bare RuAl(110), surface Ru atom (bonded to 6 Al and 4 Ru, and to C and Al of the adsorbate; 0.2 Å above the adsorbate-free surface's top heavy atom) beside intact adsorbed AlMe2(OiPr), coverage 1.00 per nm² / RPBE ΔSCF on r²SCAN+rVV10 geometries (remark: its lab check passed, but had no case like this; at best metastable, as a reacted form is lower) / core-level Ru 3d5/2 binding-energy shift (relative to the substrate's own line): 0.18 eV